Computed values

Within DFT (LDA), a neutral P-on-Ga antisite (site 1 of 4) in ordered Ga0.5Al0.5P (C2, monoclinic) (32-atom cell) (remark: doubtful) is found to have a total spin moment per cell of 0.172 μ_B and a maximum site-projected spin moment of 0.020 μ_B.